{"compound": "ordered Hf0.5Ti0.5Ni(11-20) slab", "space_group": "R-3m", "system": "6.2 Å slab", "method": "r²SCAN", "mean distance to the nearest neighbour [Å]": 2.477, "distance between the film's outermost nuclei [Å]": 4.225, "shortest distance between two atoms [Å]": 2.385}